First-principles data

When the gas-phase dissociative ionization e⁻ + MoO2S → MoOS + O⁺ + 2 e⁻ is calculated with CCSD(T)//ωB97X-D3(BJ) (remark: not checked against measurements; some of this molecule's thresholds have a large triples correction), the thermochemical threshold energy at 0 K is 19.44 eV.
When the gas-phase dissociative electron attachment e⁻ + MoCp2Me2 → MoCp2Me + CH3⁻ is calculated with r2SCAN-D4//ωB97X-D3(BJ) (remark: not checked against measurements), the thermochemical threshold energy at 0 K is 1.82 eV.
When the gas-phase dissociative ionization e⁻ + SiMe(CF3) → SiMe + CF3⁺ + 2 e⁻ is calculated with CCSD(T)//ωB97X-D3(BJ) (remark: not checked against measurements), the thermochemical threshold energy at 0 K is 12.19 eV.
When the gas-phase dissociative electron attachment e⁻ + SiH(OEt)2 → Si(OEt)2⁻ + H is calculated with r2SCAN-D4//ωB97X-D3(BJ) (remark: not checked against measurements), the thermochemical threshold energy at 0 K is 1.95 eV.
We ran r2SCAN-D4//ωB97X-D3(BJ) on the ionizing electron–AlH(NCO) collision in the gas phase that yields the AlH cation, a neutral NCO fragment and 2 free electrons (remark: not checked against measurements) and found that its thermochemical threshold energy at 0 K is 12.07 eV.
When FeI(CO)₂⁺ formation from gas-phase FeI₂(CO)₂ (e⁻ + FeI₂(CO)₂ → FeI(CO)₂⁺ + I + 2e⁻) is calculated with PBE0-D3(BJ)//ωB97X-D3(BJ) (remark: not checked against measurements; a ground state's spin is unsure), the thermochemical threshold energy at 0 K is 9.88 eV.
We ran B2GP-PLYP-D3(BJ)//ωB97X-D3(BJ) on HfF₂(NH₃)⁺ formation from gas-phase HfF₃(NH₃) (e⁻ + HfF₃(NH₃) → HfF₂(NH₃)⁺ + F + 2e⁻) (remark: not checked against measurements) and found that its thermochemical threshold energy at 0 K is 12.65 eV.
We ran ωB97M-V//ωB97X-D3(BJ) on the gas-phase dissociative electron attachment e⁻ + SiMe2(OH)2 → SiMe2(OH) + OH⁻ (remark: not checked against measurements) and found that its thermochemical threshold energy at 0 K is 4.09 eV.
We ran CCSD(T)//ωB97X-D3(BJ) on the gas-phase dissociative ionization e⁻ + CdBr2 → CdBr + Br⁺ + 2 e⁻ (remark: not checked against measurements) and found that its thermochemical threshold energy at 0 K is 15.07 eV.
We ran ωB97M-V//ωB97X-D3(BJ) on gas-phase dissociative attachment (e + Rh(SiH₃)(CO) → SiH₃ + Rh(CO)⁻) (remark: not checked against measurements) and found that its thermochemical threshold energy at 0 K is 1.85 eV.
When the gas-phase reaction e + WF₅ → WF₄ + F⁺ + 2e is calculated with PBE0-D3(BJ)//ωB97X-D3(BJ) (remark: not checked against measurements), the thermochemical threshold energy at 0 K is 22.13 eV.
When the gas-phase ion-pair formation e⁻ + SiH2Me → SiH2⁻ + CH3⁺ + e⁻ is calculated with PBE0-D3(BJ)//ωB97X-D3(BJ) (remark: not checked against measurements), the thermochemical threshold energy at 0 K is 11.68 eV.
We ran B2GP-PLYP-D3(BJ)//ωB97X-D3(BJ) on the gas-phase dissociative ionization e⁻ + SnMeI2 → SnI2⁺ (rearranged) + CH3 + 2 e⁻ (remark: not checked against measurements) and found that its thermochemical threshold energy at 0 K is 9.65 eV.
When CBrI₂⁺ formation from gas-phase CBr₂I₂ (e⁻ + CBr₂I₂ → CBrI₂⁺ + Br + 2e⁻) is calculated with PBE0-D3(BJ)//ωB97X-D3(BJ), the thermochemical threshold energy at 0 K is 9.70 eV.
When the electron-induced heterolytic cleavage RhCl(PF₃) → Rh(PF₃)⁺ + Cl⁻ in the gas phase is calculated with PBE0-D3(BJ)//ωB97X-D3(BJ) (remark: not checked against measurements; a ground state's spin is unsure), the thermochemical threshold energy at 0 K is 7.45 eV.
We ran r2SCAN-D4//ωB97X-D3(BJ) on the gas-phase reaction e + SiClBr → SiBr + Cl⁺ + 2e (remark: not checked against measurements) and found that its thermochemical threshold energy at 0 K is 17.40 eV.
We ran PBE0-D3(BJ)//ωB97X-D3(BJ) on WCl₄(AsH₃)⁺ formation from gas-phase WOCl₄(AsH₃) (e⁻ + WOCl₄(AsH₃) → WCl₄(AsH₃)⁺ + O + 2e⁻) (remark: not checked against measurements) and found that its thermochemical threshold energy at 0 K is 13.30 eV.
We ran r2SCAN-D4//ωB97X-D3(BJ) on the gas-phase dissociative electron attachment e⁻ + ZrF2(NMe2) → ZrF(NMe2)⁻ + F (remark: not checked against measurements) and found that its thermochemical threshold energy at 0 K is 6.43 eV.
We ran r2SCAN-D4//ωB97X-D3(BJ) on the gas-phase dissociative ionization e⁻ + Ta(NtBu)(NEtMe) → Ta(NtBu)⁺ + NEtMe + 2 e⁻ (remark: not checked against measurements; a ground state's spin is unsure) and found that its thermochemical threshold energy at 0 K is 10.38 eV.
We ran CCSD(T)//ωB97X-D3(BJ) on the ionizing electron–HfCl₃(OSiH₃) collision in the gas phase that yields the HfCl₃ cation, a neutral SiH₃O fragment and 2 free electrons (remark: not checked against measurements) and found that its thermochemical threshold energy at 0 K is 13.99 eV.
When the electron-induced heterolytic cleavage OAc → CH₃CO⁺ + O⁻ in the gas phase (parent molecule: the neutral radical of the acetato ligand) is calculated with B2GP-PLYP-D3(BJ)//ωB97X-D3(BJ) (remark: not checked against measurements), the thermochemical threshold energy at 0 K is 9.86 eV.
We ran B2GP-PLYP-D3(BJ)//ωB97X-D3(BJ) on the gas-phase dissociative electron attachment e⁻ + GaMe(NEt2) → Ga(NEt2) + CH3⁻ (remark: not checked against measurements) and found that its thermochemical threshold energy at 0 K is 1.10 eV.
When PbF₂⁺ formation from gas-phase PbF₃ (e⁻ + PbF₃ → PbF₂⁺ + F + 2e⁻) is calculated with r2SCAN-D4//ωB97X-D3(BJ) (remark: not checked against measurements), the thermochemical threshold energy at 0 K is 12.91 eV.
When the gas-phase dissociative ionization e⁻ + BiH → Bi + H⁺ + 2 e⁻ is calculated with CCSD(T)//ωB97X-D3(BJ) (remark: not checked against measurements), the thermochemical threshold energy at 0 K is 15.72 eV.